Q: What does r²SCAN+rVV10 on rescaled r²SCAN geometries give for He bound to the Mo vacancy in Mo3Si (space group Pm-3n) (He in a Mo vacancy surrounded by 2 Mo and 4 Si, vacancy creation included, He supplied as gas, removed Mo to pure Mo) (remark: not checked against measurements)?
A: The dissolution energy neglecting zero-point vibrations is 3.73 eV and the dissolution energy with r2SCAN zero-point correction is 3.82 eV.